Calculated properties

1. HfSn2Se6 (space group #148), biaxially strained by +1% in the (0001) plane: rev-vdW-DF2 volume 26 Å^3/atom
2. V4NO (space group #109): r²SCAN volume 11 Å^3/atom